Simulation summary

Q: What does r2SCAN give for a neutral Br vacancy (V_Br) (site 2 of 3) in TiBr2I in Amm2 (32 atoms per supercell, pure elements as reference) (remark: doubtful: it includes the strain energy of another functional's geometry)?
A: The E_f is 2.92 eV.

Task: estimate the PET-MAD-S 1.6 (machine-learned potential) result for Cu2GaBS4 in Ama2.
Answer: enthalpy of formation -0.55 eV atom⁻¹

Task: estimate the DSH result for Te-site P (P_Te) (next to 6 Ca) in SrCa2Te3 in P-3m1 (x_P = 16.7%) (remark: doubtful: differences from other cells or methods may come from unequal k-meshes, smearings or other settings).
Answer: largest local magnetic moment (spin contribution) 0.632 μ_B

Q: What does HSEsol give for a WGe2(101) slab in I4/mmm (film 6.1 angstroms in thickness)?
A: The vacuum work function is 4.94 eV.

Q: What does PBEsol give for Al-site Pd (Pd_Al) (next to 6 Al and 6 Co) in Co2Al5 in P6_3/mmc (substituted fraction x = 1/20)?
A: The energy of substitution is 0.18 eV.

Q: What does r2SCAN give for Ba4In2O in I4_1/amd?
A: The DOS near EF (about ±0.4 eV) is 0.266 states/eV per atom.

Task: estimate the HISS result for a 2D sheet of PdSnSe4 in C2/m (layer count 4).
Answer: calculated minimum direct band gap 1.367 eV

Q: What does HSE06 give for a neutral Nb vacancy (V_Nb) (site 3 of 5) in Nb14ZnSn in P4/mmm (32 atoms per supercell, pure elements as reference) (remark: doubtful: it includes the strain energy of another functional's geometry)?
A: The E_f is 1.59 eV.

Q: What does HSEsol give for a (10-10)-oriented film of MgCd3Zn2S6 (~12 Å slab cut parallel to {11-20} of the hexagonal parent structure, with Te occupying the outermost S sites)?
A: The conduction band minimum below the vacuum level is 3.53 eV.

Task: estimate the PBEsol result for Ag3Zn4Al4 in P-1.
Answer: calculated VBM–CBM gap 0.00 eV

Q: What does r2SCAN+rVV10 give for a RuCo6(10-11) slab in R-3 (film 12.4 angstroms in thickness) (remark: doubtful: it includes the strain energy of another functional's geometry)?
A: The surface formation energy is 3.03 J/m^2.

Q: What does PBEsol give for Au6Cu5In in P2/m?
A: The enthalpy of formation is -0.06 eV atom⁻¹.